Calculated properties

DFT (r2SCAN) predicts that BeLiNaS2 [Ima2] (remark: doubtful: the cell and its end members may not have kept one structure) has an energy of mixing from Na2BeS2 and Li2BeS2 in the Ibam structure of 23.03 meV/atom.